Crystal; Space group; System; Theory; Remark; Result; observed
ScTiC2; R-3m; -; PBE+SOC; -; "density of states within about 0.2 eV of the Fermi energy 0.440 states/eV per atom; average Fermi velocity 5.593 10⁵ m/s"; -
ordered Hf1.5Zr1.5O; C2; +2% biaxial strain in the (001) plane, other dimensions held; DFT-PBE; -; calculated band gap 0.00 eV; -
ordered Ga0.75Al0.25Sb; P3m1; -; DFT-PBE; doubtful: it includes the strain energy of another functional's geometry; formation enthalpy -0.15 eV/atom; -
Sc3YAl2N6; Pmm2; -; MACE-MPA-0 (machine-learned potential); -; lowest optical phonon frequency at Γ (imaginary shown as negative) -196.6 cm⁻¹; -
Al3NP2; P3m1; -; revPBE; -; bulk elastic modulus 92 GPa; -
BaCa2Ti3O9; Cmmm; -; SevenNet-0 (machine-learned potential); -; lowest optical phonon frequency at Γ (imaginary shown as negative) -161.3 cm⁻¹; -
rhombohedral BTO; -; -0.8% biaxial strain in the (0001) plane; DFT-PBE; -; calculated minimum direct band gap 2.994 eV; unstrained BaTiO3 (tetragonal, P4mm): smallest direct gap = 3.05 eV (single crystal, 298 K, from k^2 extrapolation, optical absorption edge)
fcc gold; -; -; DFT (r2SCAN); -; "density of states within about 0.2 eV of the Fermi energy 0.272 states/eV per atom; average Fermi velocity 14.16 10⁵ m/s; arithmetic mean of the Voigt and Reuss shear moduli 18.38 GPa; aggregate Young's modulus Y (VRH) 53.06 GPa; elastic constant C11 170.4 GPa; elastic constant C12 148.7 GPa"; shear modulus = 27 GPa (polycrystal, pure, annealed), Young's modulus = 78.5 GPa (300 K), C11 = 186 GPa (single crystal, 298 K, adiabatic), C12 = 163.1 GPa (fcc, 300 K)
hafnium silicate (HfSiO4); Cmmm; -; SevenNet-l3i5+D3(BJ) (machine-learned potential); -; lowest optical phonon frequency at Γ (imaginary shown as negative) 151.9 cm⁻¹; -
PZT 50/50 (Pb2ZrTiO6); Pmm2; -2.25% biaxial strain in the (001) plane, other dimensions held; DFT-PBE; doubtful; effective mass of electrons 0.95 m₀; -
tantalum monoboride (TaB); Fm-3m; -; DFT-PBEsol; without LO-TO splitting; highest phonon wavenumber at q = 0 (without LO–TO splitting) 602 cm⁻¹; -
Cu2Ga2SSe3; C2; -; DFT (LDA); -; effective mass of electrons 0.06 m₀; -